Computed values

Crystal, Symmetry, Functional, Log moment slope with log volume, Hydrostatic bulk modulus [GPa]
V₂Fe₃Si, P6₃/mmc, r²SCAN, 2.97, 155